Calculated properties

formula  space group  case  theory  WF [eV]
Ga1 Hf1 V1  -  (100) film, about 9 Å thick (on the ordered crystal's own axes), with In for the outermost Ga  HSE12s  4.13
tetragonal Hf1 Nb1 Sn1 (100) surface  I4/mmm  8.0 Å film  rMS-RPBEl  4.11
tetragonal Ni1 Pt1 W1 (100) surface  I4mm  4.1 Å film  r2SCAN  4.66
Ag3 Au8  -  (100) film, about 13 Å thick ({510} on the underlying cubic axes)  HSE06  4.72
tetragonal Pt4 Si1 (100) surface  P4/nmm  7.9 Å film  r2SCAN  5.30
Ag2Cu5  I4/mmm  (001) surface, 11.9 Å film  HSE06  4.17
CaCoNi2Ga4  R-3m  (11-20) surface, 10.0 Å film  HSE06  4.22
orthorhombic Ba2 Bi2 Sn1 (001) surface  Immm  15.3 Å film  r²SCAN+SOC  1.34